* RuTa/a-SiO₂: DFT (r2SCAN) (remark: a learned potential made the glass) work per unit area to separate the interface without relaxation 1.635 J/m2
* hexagonal barium gallate (BaGa₂O₄) (P6₃22), holes in the valence band: HSE06 with spin–orbit coupling (remark: The holes are so heavy that they may hop rather than move in bands, which the calculation assumes) thermopower at room temperature for a doping level of 1e+18 cm⁻³ 818 uV/K, thermopower at room temperature for a doping level of 1e+19 cm⁻³ 620 uV/K, thermopower at room temperature for a doping level of 1e+20 cm⁻³ 424 uV/K, thermopower at room temperature for a doping level of 1e+21 cm⁻³ 235 uV/K